First-principles data

We ran r²SCAN on ZnRuY$_{3}$ (space group Fmmm, orthorhombic) (remark: metallic, and in good metals electrons carry most of the heat) and found that its K/G is 3.79, its v$_{l}$ is 3.74 km/s, its shear-wave speed c$_{s}$ is 1.65 km/s, its v$_{m}$ is 1.87 km/s, its Debye characteristic temperature is 193 K and its theoretical minimum κ$_{L}$ is 0.47 W m⁻¹ K⁻¹.
When Hf$_{2}$InTe$_{4}$ (space group P2/m, monoclinic) is calculated with r²SCAN+rVV10 (remark: metallic, and in good metals electrons carry most of the heat), the K/G is 1.29, the v$_{l}$ is 2.81 km/s, the shear-wave speed c$_{s}$ is 1.74 km/s, the v$_{m}$ is 1.92 km/s, the Debye characteristic temperature is 180 K and the theoretical minimum κ$_{L}$ is 0.35 W m⁻¹ K⁻¹.
When Al$_{8}$Sc$_{3}$La (space group R3m, rhombohedral) is calculated with r²SCAN (remark: metallic, and in good metals electrons carry most of the heat), the K/G is 1.37, the v$_{l}$ is 6.91 km/s, the shear-wave speed c$_{s}$ is 4.20 km/s, the v$_{m}$ is 4.64 km/s, the Debye characteristic temperature is 516 K and the theoretical minimum κ$_{L}$ is 1.2 W m⁻¹ K⁻¹.
We ran r²SCAN+U on VSrF$_{5}$ (space group P2$_{1}$/c, monoclinic) and found that its K/G is 2.10, its v$_{l}$ is 5.05 km/s, its shear-wave speed c$_{s}$ is 2.72 km/s, its v$_{m}$ is 3.04 km/s, its Debye characteristic temperature is 381 K and its theoretical minimum κ$_{L}$ is 1.0 W m⁻¹ K⁻¹.